| Compound | Symmetry | System | Method | Remark | Result |
|---|---|---|---|---|---|
| TiNb3Rh6Al2 | P-3m1 | - | r2SCAN | - | D(E) averaged from about 0.4 eV below to about 0.4 eV above E_F 0.764 states/eV per atom |
| Ga₃GeS₇Sb | #156 | - | rVV10 | - | D(E) averaged from about 0.4 eV below to about 0.4 eV above E_F 0.107 states/eV per atom |
| Mo₂Se₈TaW | #25 | +2.25% shear, axes [100] and [001] | PW91 | doubtful | D(E) averaged from about 0.4 eV below to about 0.4 eV above E_F 0.275 states/eV per atom |
| Al₂Ti | #141 | P = 4 GPa | PBE | - | D(E) averaged from about 0.4 eV below to about 0.4 eV above E_F 0.447 states/eV per atom |
| Hf₂N₈Ti₃Zr₃ | #10 | -1.5% (001) biaxial strain | PBEsol | - | D(E) averaged from about 0.4 eV below to about 0.4 eV above E_F 0.343 states/eV per atom; E_strain 10.69 meV atom⁻¹; ⟨σ_∥⟩ (tension positive) -10.94 GPa |
| HfSi₈Ta₂Ti | #6 | -2.4% (001) biaxial strain | revPBE | - | D(E) averaged from about 0.4 eV below to about 0.4 eV above E_F 0.394 states/eV per atom |
| C₄Ge₂Si₅Zr | #25 | - | PBE | doubtful: the average over energy may be far from the value at the Fermi level itself, and can even change the other way | D(E) averaged from about 0.4 eV below to about 0.4 eV above E_F 0.203 states/eV per atom |
| Cu₂NiSe₃ | #187 | - | PBEsol | - | D(E) averaged from about 0.4 eV below to about 0.4 eV above E_F 0.683 states/eV per atom; spin polarisation near the Fermi level -2.54 %; largest atomic spin magnetic moment 0.071 Bohr magnetons |
| NbO₈Ti₃ | #71 | -0.5% (001) biaxial strain | PBEsol | doubtful: the average over energy may be far from the value at the Fermi level itself, and can even change the other way | D(E) averaged from about 0.4 eV below to about 0.4 eV above E_F 0.351 states/eV per atom |
| Al₂La₃O₉Ti | #65 | +1.6% (001) biaxial strain | LAK | - | D(E) averaged from about 0.4 eV below to about 0.4 eV above E_F 0.186 states/eV per atom; spin polarisation near the Fermi level 72.48 %; largest atomic spin magnetic moment 0.717 Bohr magnetons |
| In | #166 | - | PBEsol | - | D(E) averaged from about 0.4 eV below to about 0.4 eV above E_F 0.428 states/eV per atom; Γ-point frequency of the computational cell's topmost phonon branch 137.4 cm-1 |
| Hf2VC3 | C2/m | - | PBE | - | D(E) averaged from about 0.4 eV below to about 0.4 eV above E_F 0.375 states/eV per atom |